* MgZr3Pt2PdAl2(010) slab (Amm2, orthorhombic), 6.2 Å film: DFT (r2SCAN) (remark: doubtful) electronic density of states near the Fermi level (within about 0.2 eV) 0.981 states/eV per atom
* Mg2ScZn (I4/mmm): DFT (r2SCAN) electronic density of states near the Fermi level (within about 0.2 eV) 0.418 states/eV per atom
* BaMgSnAs2(100) slab (Cmc21, orthorhombic), 6.8 Å film: DFT (r2SCAN) electronic density of states near the Fermi level (within about 0.2 eV) 0.221 states/eV per atom
* LaPtAuAl2(100) slab (P4/nmm, tetragonal), 6.6 Å film: r2SCAN+SOC electronic density of states near the Fermi level (within about 0.2 eV) 0.658 states/eV per atom
* Sc5Bi4Te(100) slab (I4/m, tetragonal), 9.3 Å film: r2SCAN+SOC electronic density of states near the Fermi level (within about 0.2 eV) 0.420 states/eV per atom
* Fe2Pd8Au, (001)-oriented film, about 12 Å thick (on the ordered crystal's own axes), with Ni for the outermost Pd: DFT (r2SCAN) electronic density of states near the Fermi level (within about 0.2 eV) 0.599 states/eV per atom, spin polarisation of the electronic states near the Fermi level -53.40 %, maximum site-projected spin moment 3.579 μ_B
* Zn2Ga2Al3 (C2/m, monoclinic): HSE03 electronic density of states near the Fermi level (within about 0.2 eV) 0.328 states/eV per atom
* Ti2RuAu (P4/mmm), (110) surface, 8.6 Å film: DFT (r2SCAN) electronic density of states near the Fermi level (within about 0.2 eV) 0.932 states/eV per atom
* Ti4MoCo3 (P4/mmm), (110) surface, 8.5 Å film: DFT (PBEsol) electronic density of states near the Fermi level (within about 0.2 eV) 0.889 states/eV per atom
* Sr4Zn (I4/m, tetragonal): WC electronic density of states near the Fermi level (within about 0.2 eV) 0.981 states/eV per atom
* CaRuCuSi2, (100)-oriented film, about 8 Å thick, with Mg for the outermost Ca: DFT (r2SCAN) electronic density of states near the Fermi level (within about 0.2 eV) 0.602 states/eV per atom
* MgTi2C (R-3m, rhombohedral): AM05 electronic density of states near the Fermi level (within about 0.2 eV) 0.563 states/eV per atom, avg. Fermi velocity vF 2.553 10⁵ m/s
* AuF2 (Cmce, orthorhombic), two-dimensional crystal, 2 layers: rVV10 (remark: doubtful: the k-mesh, or the interpolation on it, may be too coarse) electronic density of states near the Fermi level (within about 0.2 eV) 0.468 states/eV per atom
* AuAg2Sn(100) slab (I-4m2, tetragonal), 4.3 Å film: hybrid DFT (HSE06) (remark: doubtful) electronic density of states near the Fermi level (within about 0.2 eV) 0.289 states/eV per atom
* AgAl5 (P-3m1, trigonal): DFT (r2SCAN) electronic density of states near the Fermi level (within about 0.2 eV) 0.360 states/eV per atom
* W3MoCr2 (P4/mmm): DFT (LDA) electronic density of states near the Fermi level (within about 0.2 eV) 0.588 states/eV per atom
* YTi2S4I (P4/mmm), (101) surface, 12.4 Å film: DFT (r2SCAN) electronic density of states near the Fermi level (within about 0.2 eV) 0.542 states/eV per atom
* CaNi4Si2(001) slab (P42/mnm, tetragonal), 3.6 Å film: DFT (PBEsol) electronic density of states near the Fermi level (within about 0.2 eV) 0.892 states/eV per atom
* ZnInF6(11-20) slab (R-3, rhombohedral), 13.2 Å film: DFT (PBEsol) electronic density of states near the Fermi level (within about 0.2 eV) 1.032 states/eV per atom
* Y2Al(001) slab (Pnma, orthorhombic), 18.7 Å film: optB88-vdW electronic density of states near the Fermi level (within about 0.2 eV) 1.028 states/eV per atom
* EuRhSi3(100) slab (I4mm, tetragonal), 6.2 Å film: DFT (PBEsol) electronic density of states near the Fermi level (within about 0.2 eV) 1.162 states/eV per atom, spin polarisation of the electronic states near the Fermi level 67.20 %, maximum site-projected spin moment 6.742 μ_B
* CaCu2GaGe(100) slab (Imm2, orthorhombic), 12.0 Å film: TM electronic density of states near the Fermi level (within about 0.2 eV) 0.358 states/eV per atom
* Nb5Mo4Ru (P4/mmm), (110) surface, 6.8 Å film: hybrid DFT (HSE06) electronic density of states near the Fermi level (within about 0.2 eV) 0.828 states/eV per atom
* CaCu2Al, (11-20) film, about 10 Å thick, with Sn for the outermost Al: rev-vdW-DF2 electronic density of states near the Fermi level (within about 0.2 eV) 0.463 states/eV per atom